First-principles data

acetylacetone (enol) adsorbed on bare monoclinic HfO2(001), non-dissociative adsorption, θ = 0.95 nm⁻² by r2SCAN+rVV10 (remark: the surface is metastable, as it has a lower form; at best metastable, as a reacted form is lower in r2SCAN+rVV10; a bond of the surface opens) -> shortest bond from adsorbate O to surface Hf 2.00 Å, shortest bond from adsorbate C to surface O 1.43 Å